Computed values

Q: What does r2SCAN give for Nb11RuSi24 (space group C2)?
A: The formation enthalpy is -0.40 eV/atom.

Q: What does r2SCAN give for Mn2Co3Si (space group Cmmm)?
A: The formation enthalpy is -0.33 eV/atom.

Task: estimate the PBEsol result for Ni3Al2Ge2 (space group R-3m).
Answer: formation enthalpy -0.41 eV/atom

Q: What does HSE06 give for Sr2HfTiO6 (space group Pc)?
A: The formation enthalpy is -3.35 eV/atom.

Task: estimate the r2SCAN+rVV10 result for 4Hb-tantalum(IV) selenide (space group P6_3/mmc).
Answer: formation enthalpy -0.93 eV/atom

Q: What does HSE06 give for Mg2GeO4 (space group Fd-3m)?
A: The formation enthalpy is -2.42 eV/atom.

Task: estimate the r2SCAN result for Tl9BiTe6 (space group I4/m) (no spin).
Answer: formation enthalpy -0.38 eV/atom

Task: estimate the r2SCAN result for LuCuSe2 (space group P3m1).
Answer: formation enthalpy -1.35 eV/atom

Task: estimate the r2SCAN result for K3W5O15 (space group P4/mbm).
Answer: formation enthalpy -2.37 eV/atom

Q: What does r2SCAN give for SiB12C2 (space group Cm)?
A: The formation enthalpy is -0.07 eV/atom.

Q: What does r2SCAN give for Sr3SiN3 (space group R-3)?
A: The formation enthalpy is -1.05 eV/atom.

Q: What does r2SCAN give for LiCuAl2S4 (space group Cmc2_1)?
A: The formation enthalpy is -1.21 eV/atom.

Q: What does r2SCAN+rVV10 give for CaAl2C2 (space group P-3m1)?
A: The formation enthalpy is -0.37 eV/atom.

Q: What does revTPSS give for Mg4In2N (space group I41/amd)?
A: The formation enthalpy is -0.36 eV/atom.

Task: estimate the r2SCAN result for Yb2Ta7C8 (space group P-3m1).
Answer: formation enthalpy -0.62 eV/atom

Q: What does r2SCAN+U give for Ni5Rh2O8 (space group P-1)?
A: The formation enthalpy is -1.06 eV/atom.

Task: estimate the r2SCAN+U result for RbZn2VMoO8 (space group P21/c).
Answer: formation enthalpy -2.07 eV/atom

Task: estimate the r2SCAN+rVV10 result for Ag2SnTeSe2 (space group Cmc2_1).
Answer: formation enthalpy -0.20 eV/atom

Q: What does r2SCAN give for ScCuSn (space group P63mc)?
A: The formation enthalpy is -0.59 eV/atom.

Task: estimate the r2SCAN result for Gd16Ga8O35 (space group P1).
Answer: formation enthalpy -3.17 eV/atom

Q: What does r2SCAN+rVV10 give for Tl2ZrS3 (space group P2_1/m)?
A: The formation enthalpy is -1.19 eV/atom.

Task: estimate the r2SCAN result for Hf6HgZn2C4Bi (space group P2_1/m).
Answer: formation enthalpy -0.73 eV/atom

Task: estimate the r2SCAN+rVV10 result for K2ScCuP2 (space group P-4m2).
Answer: formation enthalpy -0.82 eV/atom

Task: estimate the r2SCAN result for Zr3Te (space group I-4).
Answer: formation enthalpy -0.58 eV/atom